Computed values

Calculations on O_i in a-In-Ga-O (In:Ga = 1:1) (site hosting a peroxo group at defect charge 0, one O having Ga and In neighbors at 1.94 and 2.27 Å respectively, its partner two Ga at 1.89 and 2.07 Å) with HSE06 (relaxed in HSE06) (remark: a learned potential made the glass; not checked against measurements, and a related check on crystals missed; one site in one model) yield an effective correlation energy U_eff of -0.98 eV.